Calculated properties

Crystal & Space group & Theory & B$_0$ [GPa] \\
\hline
Mo$_3$NbZr$_2$ & R$\bar{3}$m & PET-OMAD-S (machine-learned potential) & 165 \\